DFT results

GGA-PBEsol predicts that the band of the symmetric Si-Cl stretch of Cl bonded to Si (one mode per cell) at the reacting site after the step O-H* + SiCl4 → O-SiCl3* + HCl on amorphous SiO2 with 4.1 OH per nm² (1.5 nm² cell) (remark: not checked against measurements; one small patch, and a learned potential made the glass; another conformer than in r2SCAN+rVV10; the product may have lower forms; less sure, as it couples to atoms that were held; rough, from few k-points) has a total in-plane IR intensity per cell (both components added) of 77 km/mol.
r2SCAN+rVV10 predicts that the band of the antisymmetric C-H stretch of CH2 bonded to C and Ga (mixed with the antisymmetric C-H stretch of CH3 bonded to C; one mode per cell) at the reacting site after the step O-H* + GaEt3 → O-GaEt2* + C2H6 on hydroxylated monoclinic HfO2(-111), with 2.3 terminal OH and 2.3 bridging OH per nm² (1.3 nm² cell) (remark: not checked against measurements; the product may have lower forms) has an IR intensity per cell from the dynamic dipole normal to the surface of 7.3 km/mol.
GGA-PBEsol gives the band of the bend of GeH bonded to three Si (2 modes per cell) at the reacting site after the step H2O(g) → OH* + H* (at neighbouring atoms of two dimers in one row (bare Ge and bare Ge)) on clean Si(001)-2×1 (2.4 nm² cell) (remark: not checked against measurements; the product may have lower forms) an IR intensity per cell from the dynamic dipole normal to the surface of 0.0 km/mol.
r2SCAN+rVV10 predicts that the band of the twist of CH2 bonded to two C (the higher in wavenumber of 2 such; one mode per cell) at the reacting site after the step Ru(chd)(CO)3 → Ru(chd)(CO)2* + CO (chd = 1,3-cyclohexadiene) on (0001) surface of β-Si3N4 bearing 6.0 NH2 and 6.0 NH per square nanometer (1.5 nm² cell) (remark: not checked against measurements; the product may have lower forms) has an IR intensity per cell from the dynamic dipole normal to the surface of 0.0 km/mol.